First-principles data

According to PET-MAD-S 1.6 (machine-learned potential), cubic ZnSn3Te4 (zinc tin telluride) (space group Pm-3m) (remark: doubtful: the cell and its end members may not have kept one structure) has an alloy formation enthalpy from the Fm-3m parent compounds SnTe and ZnTe of 44.02 meV/atom.

According to SCAN, tetragonal ZnSnTe2 (zinc tin telluride) (space group P4/mmm) (remark: doubtful: it includes the strain energy of another functional's geometry) has an alloy formation enthalpy from the Fm-3m parent compounds SnTe and ZnTe of 55.09 meV/atom.